1. zinc-blende AlAs (#216), uniaxially strained by -0.5% along [001]: PBE+D3 (remark: doubtful) hole mass (harmonic mean over directions) 0.236 m_e, energy relative to the unstrained cell 0.126 meV/atom, uniaxial stress, positive in tension -0.349 GPa
2. rock-salt MgS: GGA-PBE calculated band gap 2.82 eV